Simulation summary

Compound, System, Method, Remark, ⟨dM–O⟩ for μ_3-O at the negative polar surface [Å], Average partial charge (Bader) of O with cation coordination number 3 at the negative polar surface [e], ⟨dM–O⟩ for μ_4-O at the negative polar surface [Å], Average partial charge (Bader) of O with cation coordination number 4 at the negative polar surface [e], Average cation–OH bond length for 2-fold coordinated OH on the negative polar surface [Å], Average Bader charge qB of OH bridging 2 cations on the negatively polarised face [e]
a free-standing (011) film of 5 cation layers cut from polar orthorhombic (Pmn21) HfO2, "indexed on a 3.4 × 5.1 × 3.8 Å cell, with 1 × (OH⁻ added on the positive face and H⁺ added on the negative face) per 43 Å² cell, faces named by its polarization as cut", r²SCAN+rVV10, "not checked against measurements; the film left that phase as it relaxed, and what it became depends on the search", 2.15, -1.31, 2.19, -1.34, 2.15, -0.68